Crystal; Space group; Case; Functional; Result
O5 Sb1 Ta1; No. 10; biaxially strained by +2.4% in the (001) plane; PBE; "first-shell O bond distance (max.) 2.229 Å; relative change in the (001) interplanar spacing -1.983 %"
Sc2HfO5; Cmc21; -1.2% uniaxial strain along [100]; PBEsol; "first-shell O bond distance (max.) 2.282 Å; average Poisson strain 0.387 %"
rubidium tellurite (Rb2TeO3); No. 12; biaxially strained by -2% in the (010) plane; PBEsol; "first-shell O bond distance (max.) 1.873 Å; relative change in the (010) interplanar spacing 1.497 %"
O4 Ti1 W1; No. 30; -0.8% axial strain in the [100] direction; PBEsol; "first-shell O bond distance (max.) 2.074 Å; average Poisson strain 0.236 %"
Ba1 O6 Sr1 Ti1 Zr1; No. 25; -; PBEsol; first-shell O bond distance (max.) 2.108 Å
Al2 In1 O6 Sc1; No. 14; biaxially strained by +0.5% in the (001) plane; PBE; "first-shell O bond distance (max.) 1.854 Å; relative change in the (001) interplanar spacing -0.271 %"
H2PbAlO2F3; P-1; +1.2% biaxial strain in the (001) plane; PBE; "first-shell O bond distance (max.) 0.983 Å; relative change in the (001) interplanar spacing -0.741 %"
Cr1 Li4 Mo1 O8; No. 38; -0.8% axial strain in the [010] direction; PBEsol; "first-shell O bond distance (max.) 2.023 Å; average Poisson strain 0.158 %"